DFT results

WC predicts that Mg$_5$ZnS$_6$ [C2/m, no. 12] (ε = +2% along [100], all other strain components zero) has an electron band mass of 0.37 m_e.